[LDA] Cu3Ag4 (100) (I4mm, No. 107), 7.1 Å thin film (remark: doubtful): density of states N(E) averaged over approximately EF ± 0.2 eV = 0.319 states/eV per atom
[r2SCAN] FeCrVSi (110) (F-43m, No. 216), 6.0 Å thin film (remark: doubtful): density of states N(E) averaged over approximately EF ± 0.2 eV = 0.421 states/eV per atom, spin polarization around the Fermi energy = -15.29 %, maximum site-projected spin moment = 3.303 μB